Simulation summary

1. Y on Ru's site in amorphous Ru37Ta37N26, mean over sites: r2SCAN (remark: not checked against measurements; a learned potential made the glass; some hops differ from the host atom's; only 1 site gave a value; sites were chosen for an easy hop of the host's atom) energy gained on bringing a Ru vacancy from far away to a neighbouring site 0.28 eV